Calculated properties

At the r²SCAN+rVV10 level, La3CS2 (I4/mmm) shows a density of 5.65 g/cm³, an energy above competing phases of 83 meV/atom, a cohesive energy of 6.10 eV/atom and a states at Fermi level of 0.37 per eV per atom. According to DFT (r2SCAN), Ag2Nb3O9 (P1) has a density of 6.00 g/cm³, an energy above competing phases of 30 meV/atom, a cohesive energy of 5.80 eV/atom and a states at Fermi level of 0.27 per eV per atom. At the r²SCAN+rVV10 level, Cd₄MnTeSe₄ (#82) shows a density of 5.47 g/cm³, an energy above competing phases of 16 meV/atom and a cohesive energy of 2.91 eV/atom. According to DFT (r2SCAN), Ti₅Si₃N (#193) has a density of 4.59 g/cm³, an energy above competing phases of -23 meV/atom, a cohesive energy of 5.79 eV/atom and a states at Fermi level of 0.43 per eV per atom.